Computed values

According to HSE06-D3(BJ)//r2SCAN+rVV10, the etch step (*Si)Si(OH)3 → *Si(OH) + Si(OH)2(g) (Si(OH)2 leaving) on (111) surface of silicon with every outermost atom terminated by a single hydrogen atom (1.15 nm² surface cell) (remark: its k-points omit Γ, so the gap may be too wide) has a calculated HOMO–LUMO gap of the thin slab before the step, including surface states of 1.86 eV, an energy of the highest occupied state of the initial slab, referenced to vacuum of -5.28 eV, a lowest unoccupied level of the slab relative to the vacuum level before reaction of -3.43 eV, a calculated E_LUMO − E_HOMO of the reacted thin slab (surface states counted, any gas product removed) of 1.84 eV, a top of the slab's occupied states relative to vacuum at the end of the step, with any evolved gas removed of -5.22 eV and a vacuum-aligned lowest unoccupied level of the product slab, free of gaseous products of -3.38 eV.
According to HSE06-D3(BJ)//r2SCAN+rVV10, the etch step (*O)3SiF + HCl(g) + NH3(g) → (*O)2SiClF + *OH + NH3(g) (HCl breaking the Si-O back bond, with NH3 as the proton's relay) on a-SiO₂ surface with OH coverage of 4.1 nm⁻² (at the Si atom initially bonded to one F (1.58 Å) and three O (1.60, 1.61, 1.63 Å), 1.63 Å bond cleaved, 1.45 nm² surface cell) (remark: one patch of a glass that a learned potential made; one site of one small amorphous model; the reference surface relaxed to a lower form; the saddle covers only a later part of the step; the surface is metastable, as it has a lower form) has a calculated transition-state bandgap of the thin slab with surface states of 7.15 eV.